Calculated properties

## GdFeO3-type BiNiO3
r2SCAN meta-GGA results
remark: doubtful: a missing or small moment may come from starting with too little spin, or none
lattice constant a: 5.487 Å
lattice constant b: 7.561 Å
lattice constant c: 5.350 Å
density: 9.446 g/cm³
mean distance to the nearest neighbour: 2.027 Å

## In5GaNAs5 in Cm, at 4 GPa
r2SCAN meta-GGA results
lattice constant a: 20.99 Å
lattice constant b: 4.057 Å
lattice constant c: 7.090 Å
density: 6.031 g/cm³
mean distance to the nearest neighbour: 2.385 Å
shortest distance from In to its first shell of neighbours: 2.202 Å